HSE06 run on NbWRuCo5 [Pmm2], neutral point defect V_Co (site 2 of 5), 32-atom supercell, referenced to the pure elements (remark: doubtful: it includes the strain energy of another functional's geometry) finished: formation energy = 1.8 eV